Computed values

amorphous SiO2 with 4.1 OH per nm², band of the bend of OH bonded to Si (the higher in wavenumber of 2 such; one mode per cell) at the reacting site after the step O-H* + O-Hf(OH)3* → (O)2Hf(OH)2* + H2O (earlier: HfCl4 binds at O-H and loses Cl as HCl, then H2O replaces the grafted group's Cl with OH, releasing HCl (three times)), 1.5 nm² cell
functional: GGA-PBEsol
remark: not checked against measurements; one small patch, and a learned potential made the glass; the product may have lower forms
out-of-plane IR intensity per cell: 0.1 km/mol

NH2/NH-terminated β-Si3N4(10-10) (4.5 NH2 nm⁻², 4.5 NH nm⁻²), band of the antisymmetric N-H stretch of hydrogen-bonded NH2 bonded to Si (2 modes per cell) at the reacting site before the step N-H* + SiMe3(NMe2) → N-SiMe3* + HNMe2, simulation cell of 1.3 nm²
functional: GGA-PBEsol
remark: not checked against measurements
out-of-plane IR intensity per cell: 1.0 km/mol

bare surface of amorphous InGaZnO4, band of the antisymmetric deformation of CH3 bonded to Ga (2 modes per cell) at the reacting site after the step AlMe2* → AlMe* + Me* (earlier: AlMe3 monomer dissociates at its bond to Me), simulation cell of 1.2 nm²
functional: r2SCAN+rVV10
remark: not checked against measurements; one small patch, and a learned potential made the glass; the product may have lower forms
out-of-plane IR intensity per cell: 2.0 km/mol

2×1-reconstructed (100) face of silicon with one hydrogen atom chemisorbed on every dimer atom, band of the C-H stretch of CH bonded to two C and Ru (4 modes per cell) at the reacting site after the step Si-H* + Ru(EtCp)(dmpd) → Si-Ru(EtCp)* + Hdmpd (dmpd = 2,4-dimethylpentadienyl), simulation cell of 1.2 nm²
functional: GGA-PBEsol
remark: not checked against measurements; the product may have lower forms
out-of-plane IR intensity per cell: 1.2 km/mol